Calculated properties

We ran r²SCAN on LaCo2Ge2 (I4/mmm) and found that its largest atomic moment is 1.15 μB, its magnetisation is 0.00 T, its size of the spin polarisation at Fermi level is 0.00 % and its lead of parallel spins over the best other order is -25 meV per magnetic atom. We ran r²SCAN on Mn3AlB4 (Pmmm) and found that its largest atomic moment is 2.58 μB, its magnetisation is 0.00 T, its size of the spin polarisation at Fermi level is 0.00 % and its lead of parallel spins over the best other order is -166.7 meV per magnetic atom.